clean monoclinic ZrO2(001), ordered monolayer of the alcohol C8H18O (R-OH → RO* + H*, R = octyl, H* on a surface anion)
functional: BEEF-vdW on rev-vdW-DF2 geometries
remark: this kind of calculation missed its lab check
optimal packing density in terms of energy per molecule, comparing 2.48 and 3.73: 2.48 molecules/nm²